Calculated properties

| Crystal | Space group | Case | Theory | Quadrupole coupling eQVzz/h of ¹¹B [MHz] | Net spin on the atom (in its Voronoi cell) [electrons] |
|---|---|---|---|---|---|
| BN | F-43m | Co on B's site, charge 0, spin 1, about Cs symmetry, nucleus: B with 4 N at 1.51 to 1.57 Å, 2.63 Å from the atom with the most spin | r²SCAN on HSE06 geometries | 0.25 | 0.008 |